Calculated properties

compound, symmetry, method, remark, highest Γ-point phonon frequency [cm⁻¹]
CoO₂Rb, No. 194, PET-OMat-S (machine-learned potential), without LO-TO splitting, 551
Ga₄Ge₂La₂Rh, No. 139, GGA-PBEsol, without LO-TO splitting, 238
AgSe₂Tm, No. 166, SevenNet-l3i5 (machine-learned potential), doubtful: it relaxed to a cell whose proportions differ from the given one's by over 8%; without LO-TO splitting, 163
rocksalt AsY, No. 225, r²SCAN, without LO-TO splitting, 176
Cd2Zn4Se3S3, P1, PET-OMAD-S (machine-learned potential), without LO-TO splitting, 309
O₆PbPdPt₂, No. 65, MACE-MPA-0 (machine-learned potential), without LO-TO splitting, 566
AsMgPb₂Sb, No. 36, PET-OMat-S (machine-learned potential), without LO-TO splitting, 225
As₂BaLi₄, No. 166, SevenNet-l3i5 (machine-learned potential), without LO-TO splitting, 355
Fe₂Ni₄Pt, No. 44, PET-OMat-S (machine-learned potential), without LO-TO splitting, 259
Ag₂MnO₆Te, No. 146, SevenNet-0+D3(BJ) (machine-learned potential), without LO-TO splitting, 569
Co₂FeNi, No. 123, EAM (force field), without LO-TO splitting, 310
In2SeS, P2/m, r²SCAN, doubtful: it relaxed to a cell whose proportions differ from the given one's by over 8%; without LO-TO splitting, 315
CdHg₂S₄Zn, No. 156, GGA-PBEsol, without LO-TO splitting, 318
Au₆ScZn, No. 123, HSE06, without LO-TO splitting, 200
Cd₂Se₃Te₂Zn₃, No. 160, SevenNet-0 (machine-learned potential), without LO-TO splitting, 197
AgTl5, I4/mcm, r²SCAN, without LO-TO splitting, 92